DFT results

[r2SCAN] FrIrO3 (P6_3/mmc): E_form = -1.15 eV atom⁻¹
[r2SCAN+rVV10] Ge5SbTe4 (I4/mmm), antimony-121 Mössbauer spectra: chemical isomer shift of antimony with respect to InSb = -1.25 mm/s, nuclear quadrupole coupling constant of antimony = 5.11 mm/s, zz component of the Sb electric-field-gradient tensor in its principal axis system = -11.6 ×10²¹ V/m², electric field gradient asymmetry η at the antimony nucleus = 0.00